First-principles data

We ran r2SCAN+U on rhombohedral SrMnF6 (R-3, rhombohedral) (remark: the magnetic order is undecided) and found that its net spin moment is 0.38 μ_B/atom.
When monoclinic Bi5Fe7O18 (C2, monoclinic) is calculated with r2SCAN, the calculated VBM–CBM gap is 1.38 eV.
We ran r2SCAN on the tetragonal CaMnFeNbN4(201) surface (P-421m, tetragonal) and found that its γ_surf is 1.65 J/m2.
When monoclinic YScZrO5 (P21/c, monoclinic) is calculated with r2SCAN, the volume per atom is 12.3 Å3/atom.
When tetragonal ScTi2Mn (P4/nmm, tetragonal) is calculated with r2SCAN, the volume per atom is 17.2 Å3/atom.
We ran r2SCAN+DMFT at 600 K with a fixed double counting on hexagonal Fe6Ge2Si (P-62m, hexagonal) and found that its magnetic-ion contribution to the states at the poorer edge of the DMFT gap (0 if there is no gap or a wide band sets it) is 0.00 %.
In the lab, CoO (Fm-3m) shows a density of 6.47 g/cm³ (slightly cobalt-deficient Co1-xO). We ran r2SCAN+U on hexagonal CoO (cobalt(II) oxide) (P63/mmc, hexagonal) and found that its density is 6.39 g/cm^3.
When β-CoSn3 is calculated with r2SCAN+DMFT at 600 K with a fixed double counting, the magnetic-ion contribution to the states at the poorer edge of the DMFT gap (0 if there is no gap or a wide band sets it) is 0.00 %.
When orthorhombic Sr10Ni5O19 (Immm, orthorhombic) is calculated with r2SCAN+U, the volume per atom is 13.2 Å3/atom.
When the cubic VW(310) surface (Pm-3m, cubic) is calculated with r2SCAN, the vacuum work function is 3.94 eV.
We ran r2SCAN+rVV10 on orthorhombic In2Se3 (indium(III) selenide) (Fddd, orthorhombic) and found that its net spin moment is 0.00 μ_B/atom.
We ran r2SCAN on tetragonal Ag2GaBO4 (P42/mcm, tetragonal) and found that its net spin moment is 0.00 μ_B/atom.
We ran r2SCAN on corundum iridium(III) oxide and found that its volume per atom is 11.0 Å3/atom.
When MgNi2Pd9Te2 (P4/mmm) (double counting: fixed, bands: pbesol, kelvin: 600) is calculated with PBEsol+DMFT at 600 K with a fixed double counting, the magnetic-ion contribution to the states at the poorer edge of the DMFT gap (0 if there is no gap or a wide band sets it) is 0.00 %.
When orthorhombic AgNiFeSnO5 (Pca21, orthorhombic) is calculated with r2SCAN+U, the modulus of rigidity is 41 GPa and the E is 114 GPa.
We ran HSE06+D3 on PtN2O7 (P-1) and found that its net spin moment is 0.00 μ_B/atom.